Simulation summary

Compound; Space group; Theory; Remark; Energy of mixing from Sc2Pt2Pd2ZnCd and Sc2Ni2Pd2ZnCd in the P-4m2 structure [meV/atom]
orthorhombic Sc₄Ni₃PtPd₄Zn₂Cd₂; #42; SG4; doubtful: it includes the strain energy of another functional's geometry; 2.817